Calculated properties

We ran r²SCAN on a (010)-oriented Sr₂Pt₂InSn₃ surface (Cm, No. 8) (11.1 Å thin film) and found that its mean distance to the nearest neighbour is 2.831 Å, its distance between the film's outermost nuclei is 9.242 Å and its shortest distance between two atoms is 2.653 Å.
We ran GGA-PBEsol on a (100) surface slab of CaPdNiP₂ (≈8 Å thick, Ca → Sr substitution at the outermost Ca sites) and found that its mean distance to the nearest neighbour is 2.402 Å, its height between the outermost atoms is 6.362 Å and its distance from a replaced site to the nearest atom of the rest of the film is 3.104 Å.
When a (11-20)-oriented Ba₂Pt surface (R-3m, No. 166) (11.3 Å thin film) is calculated with r²SCAN, the mean distance to the nearest neighbour is 3.029 Å, the distance between the film's outermost nuclei is 8.978 Å and the shortest distance between two atoms is 2.977 Å.
When a (010)-oriented ScIn₂N₃ surface (Immm, No. 71) (7.0 Å thin film) is calculated with HSE06, the mean distance to the nearest neighbour is 2.260 Å, the distance between the film's outermost nuclei is 4.635 Å and the shortest distance between two atoms is 2.178 Å.